With PBEsol, we obtain for a dilute W impurity in WC-type tantalum(III) nitride a heat of solution of tungsten on the tantalum sublattice of 0.00 eV, a Ta-site substitutional solution enthalpy of W at solute saturation of 0.00 eV and a change in supercell volume on replacing one tantalum atom with tungsten of -1.6 Å^3.